DFT results

formula & space group & method & D(E) averaged from about 0.4 eV below to about 0.4 eV above EF [states/eV per atom] \\
\hline
TaW5N6 & P3m1, trigonal & GGA-PBE & 0.688 \\
Ta3CN2 & Amm2, orthorhombic & r²SCAN & 0.211 \\